DFT results

Task: estimate the DFT (PBEsol) result for diffusion of the B interstitial or interstitialcy along the Σ5 (310)[001] symmetric tilt grain boundary in diamond-cubic Si (defect charge state 0) (remark: not checked against measurements; a filled level lies in the conduction band, so the defect's own charge may not be the cell's).
Answer: lowest activation energy for migration along the boundary minus that in the bulk 0.17 eV and migration barrier in the easiest direction minus the bulk's, plus the segregation energy -0.38 eV

Task: estimate the DFT (r2SCAN) result for diffusion of the pair of substitutional Cl and a vacancy on Cu sites along the (112)[1-10] symmetric tilt grain boundary in θ-CuAl2 (remark: not checked against measurements; a path might leave an antisite behind; the defect's lowest form includes an antisite, and might come apart; a lower path may exist).
Answer: lowest activation energy for migration along the boundary minus that in the bulk 1.18 eV and migration barrier in the easiest direction minus the bulk's, plus the segregation energy -0.14 eV